[HISS] ZnGa₂O₄ (zinc gallate) (Imma): K_0 = 223 GPa; vs lab value: ZnGa2O4 (spinel, Fd-3m): bulk modulus 233 GPa
[HSE] Zn3TeS2 (I212121), +1% biaxial strain in the (001) plane: theoretical band-gap energy = 1.95 eV
[PET-OMAD-S (machine-learned potential)] AlAsInP (R3m), at 1 GPa: average volume per atom = 23.8 Å^3/atom
[PET-OMAD-S (machine-learned potential)] N₂STi₂ (P3̄m1) (remark: without LO-TO splitting): top zone-centre optical mode = 601 cm⁻¹
[AM05] As₂BaMnOTi (Pmmm): magnetization M = 0.48 μB/atom
[r²SCAN] Br₂Cl₃IRb₂S (Fmm2), on the lattice of Cs2SICl3Br2: orientationally averaged electronic relative permittivity ε_r,∞ = 3.772, mean long-wavelength refractive index = 1.942
[r²SCAN+SOC] CuInSn (R3̄m): DOS near E_F (about ±0.2 eV) = 0.350 states/eV per atom
[HSE03+SOC] AlMgPt₆ (P4/mmm): DOS near E_F (about ±0.2 eV) = 0.596 states/eV per atom
[r²SCAN] AlFeNiTa (F4̄3m), on the lattice of TaFeIrAl: magnetization M = 0.50 μB/atom
[HISS+SOC] F₆HgRbSc (P312): theoretical direct gap E_g,dir = 6.262 eV, directionally averaged hole effective mass (harmonic mean) = 6.228 mₑ, arithmetic mean of the Voigt and Reuss shear moduli = 10.20 GPa, Young's modulus (Voigt–Reuss–Hill average) = 27.17 GPa, C11 = 61.72 GPa, C12 = 40.86 GPa
[GGA-PBEsol] Ba₆S₂Se₃Te (C2/m): average volume per atom = 35.1 Å^3/atom
[r²SCAN+D3(BJ)] AgB₂CuO₄ (C2): E_form = -1.59 eV/atom